B3NSb2 [P3m1]; LDA (remark: doubtful: it includes the strain energy of another functional's geometry); formation energy from the elements 0.69 eV per atom